We ran RPBE ΔSCF on r²SCAN+rVV10 geometries on a Co atom (in C6H5CoO; bonded to 6 C, and to Ti of the surface) of the adsorbed product of the step CoCp(CO)2 → Co(C5H5)(CO)* + CO* on clean TiN(100) surface (coverage = 0.86/nm2) (remark: its lab check passed, but had no case like this; its calibration, in a metal, may not carry over; the product may have lower forms; less sure for a transition metal in a compound) and found that its BE(Co 2p3/2) relative to the Fermi edge with single-line experimental calibration is 778.74 eV.